Formula; Space group; Case; Functional; VBM depth below vacuum [eV]
(11-20)-oriented trigonal HgCd2SeTe2 surface; P3m1, No. 156; 4.5 Å film; GGA-PBEsol; 5.34
monoclinic Sn2ZrS6; C2/m, No. 12; 2D sheet, 2 layers; DFT-LDA; 6.76